Calculated properties

Within PET-MAD-S 1.6 (machine-learned potential), a neutral Si-on-Ge antisite defect (SiGe) (site 6 of 6) in SnSi₅Ge₆ in Pm, no. 6 (24-atom cell, from the pure elements) is found to have a defect formation energy of 0.02 eV.